## gaseous Si(O)HBr, name: bromohydridooxosilicon
ωB97M-V//ωB97X-D3(BJ) results
remark: not checked against measurements
VEA: 0.15 eV
adiabatic electron affinity: 1.34 eV
VDE (anion): 2.45 eV